DFT results

r²SCAN gives Li on Al's site next to Mg on Al's site in wurtzite AlN (space group P63mc) (in its lowest form at each charge) (remark: not checked against measurements) a minimum principal component of the elastic dipole tensor, charge state -1, Fermi level at the valence band maximum (positive for expansion) of 1.4 eV, a median eigenvalue of P_ij for q = -1 and E_F = E_v (positive = lattice expansion) of 15.4 eV and a largest elastic dipole eigenvalue at charge -1, Fermi energy at the valence-band maximum (positive if the lattice expands) of 19.2 eV.
PBEsol + Landauer transport predicts that the Σ27 (115)[1-10] symmetric tilt grain boundary in bcc Ta (remark: the same calculation in r2SCAN missed its lab check; may depend on the cell's size) has a RA product of 1.03 fΩ m², a ⟨R⟩, average electron reflection probability of 65.1 % and a G/A (Landauer) of 0.6324 ×10¹⁵ S/m².